Mn2MgF6 (space group R-3, #148), (10-11) surface, 9.2 Å thin film; r2SCAN+rVV10; E_vac − E_CBM 2.89 eV
In2ScN3 (space group Immm, #71), (010) surface, 7.0 Å thin film; SCAN+rVV10; E_vac − E_CBM 3.45 eV
ordered Hg0.5Zn0.5Te (space group Pna21, #33), (100) surface, 3.8 Å thin film; DFT (PBEsol); E_vac − E_CBM 3.74 eV
CdBa2B2O6 (space group C2/m, #12), (100) surface, 12.7 Å thin film; vdW-DF-cx; E_vac − E_CBM 1.85 eV
Mn2As2O7 (space group C2/m, #12), (110) surface, 15.7 Å thin film; DFT-LDA (remark: not the ground state); E_vac − E_CBM 4.50 eV
Al2InP2As (space group Cm, #8), (010) surface, 4.0 Å thin film; r2SCAN meta-GGA; E_vac − E_CBM 3.56 eV
ordered In0.5Al0.5As0.5Sb0.5 (space group P3m1, #156), (11-20) surface, 4.3 Å thin film; HISS+SOC; E_vac − E_CBM 3.52 eV
WV6O12 (space group R-3, #148), (11-20) surface, 8.9 Å thin film; HSE06 hybrid DFT; E_vac − E_CBM 2.69 eV